DFT results

GFN1-xTB (tight binding) gives monoclinic ordered Si₀.₅Ge₀.₂Sn₀.₃ (Cm, monoclinic) (+3% (001) biaxial strain, out-of-plane dimension fixed) a strain energy per atom of 20.14 meV atom⁻¹ and a direction-averaged in-plane stress σ_ip (positive for tension) of 3.898 GPa.

PBE+D3 gives trigonal As1 Ga6 P5 (P3m1, trigonal) (+2% isotropic strain within the (0001) plane) a strain energy per atom of 9.345 meV atom⁻¹ and a direction-averaged in-plane stress σ_ip (positive for tension) of 3.450 GPa.

rigid-ion Morse (force field) predicts that Sr2CaTi2O7 (I4mm) (+0.75% uniaxial strain along [001]) has a strain energy per atom of 0.340 meV atom⁻¹ and a uniaxial stress (+ tensile, − compressive) of 1.143 GPa.

PET-OMat-S (machine-learned potential) gives tetragonal K1 Nb1 O3 (P4mm, tetragonal) (+1% uniaxial deformation along [100]) a strain energy per atom of 0.974 meV atom⁻¹ and a uniaxial stress (+ tensile, − compressive) of 2.401 GPa.

MACE-MPA-0 (machine-learned potential) gives Co3C (Pnma) (-2.4% uniaxial strain along [100]) a strain energy per atom of 4.539 meV atom⁻¹ and a uniaxial stress (+ tensile, − compressive) of -6.958 GPa.

PBE gives tetragonal Al4 Ni3 Pt1 (P4/mmm, tetragonal) (+2.4% isotropic strain within the (001) plane) (remark: doubtful) a strain energy per atom of 3.216 meV atom⁻¹.

LDA predicts that monoclinic Cd4 S1 Se2 Te1 (Pm, monoclinic) (+2% (001) biaxial strain, out-of-plane dimension fixed) has a strain energy per atom of 8.187 meV atom⁻¹ and a direction-averaged in-plane stress σ_ip (positive for tension) of 2.228 GPa.

PET-OMat-S+D3(BJ) (machine-learned potential) gives rhombohedral Cl3 Sc1 (R3̄, rhombohedral) (+4.5% (0001) biaxial strain, out-of-plane dimension fixed) a strain energy per atom of 18.20 meV atom⁻¹ and a direction-averaged in-plane stress σ_ip (positive for tension) of 2.319 GPa.

PET-OMat-S (machine-learned potential) predicts that rhombohedral C1 N6 Ti7 (R3̄m, rhombohedral) (+2.4% uniaxial deformation along [0001]) has a strain energy per atom of 6.409 meV atom⁻¹ and a uniaxial stress (+ tensile, − compressive) of 8.980 GPa.

MACE-MPA-0 (machine-learned potential) predicts that tetragonal Al5 Mo3 (P4/mmm, tetragonal) (+1.5% shear, axes [110] and [001]) has a strain energy per atom of 0.754 meV atom⁻¹ and a τ of 1.064 GPa.

PBE predicts that α-cristobalite SiO₂ (-1% uniaxial deformation along [110]) has a strain energy per atom of 0.456 meV atom⁻¹ and a uniaxial stress (+ tensile, − compressive) of -0.568 GPa.

PBE+rVV10L predicts that tetragonal Ba2 Ga1 O6 Ta1 (P4/mmm, tetragonal) (+1.2% isotropic strain within the (100) plane) has a strain energy per atom of 2.977 meV atom⁻¹ and a direction-averaged in-plane stress σ_ip (positive for tension) of 3.173 GPa.